DFT results

According to LDA, CdBeGeS2O2 (C2) has a hole effective mass m_h* harmonically averaged over directions of 0.634 mₑ and an energy of mixing ΔE_mix (reference states: BeCdGeO4 and BeCdGeS4, both in space group I-4) of 35.37 meV/atom.
At the r2SCAN level, Cd2HgSSe2 (P3m1) shows a hole effective mass m_h* harmonically averaged over directions of 0.119 mₑ.
According to r²SCAN+rVV10, InRb2CsBrCl3 (Pm) (remark: doubtful) has a hole effective mass m_h* harmonically averaged over directions of 2.181 mₑ.
At the r2SCAN level, ZnSiAsSb (Cc) shows a hole effective mass m_h* harmonically averaged over directions of 0.150 mₑ.
At the PBEsol level, LuLa3S4TeSe (P1) (remark: doubtful) shows a hole effective mass m_h* harmonically averaged over directions of 1.019 mₑ.
At the r2SCAN level, H2Sb2ZrO6 (P-3m1) shows a hole effective mass m_h* harmonically averaged over directions of 2.647 mₑ.
According to optPBE-vdW, RuTiLiP (F-43m) has a hole effective mass m_h* harmonically averaged over directions of 0.812 mₑ, a polycrystalline shear modulus in the Voigt-Reuss-Hill approximation of 68.56 GPa, an E_VRH of 179.7 GPa, an elastic constant C11 of 209.3 GPa and an elastic constant C12 of 132.7 GPa.
At the LDA level, Pb4Se2TeS (Cm) (remark: doubtful: the gap is so narrow that the bands may be inverted) shows a hole effective mass m_h* harmonically averaged over directions of 0.085 mₑ.
At the AK13 level, InScY2N4 (Pmmm) shows a hole effective mass m_h* harmonically averaged over directions of 0.448 mₑ.
According to optB88-vdW, Rb4OBrI (I4mm) (remark: doubtful) has a hole effective mass m_h* harmonically averaged over directions of 1.150 mₑ.
At the r2SCAN level, GdSbO4 (P2/c) (remark: doubtful) shows a hole effective mass m_h* harmonically averaged over directions of 1.937 mₑ.
According to r²SCAN+rVV10, SnPbCaSrO6 (Pc) has a hole effective mass m_h* harmonically averaged over directions of 2.964 mₑ and an energy of mixing ΔE_mix (reference states: Sr2PbSnO6 and Ca2PbSnO6, both in space group P21/c) of 7.613 meV/atom.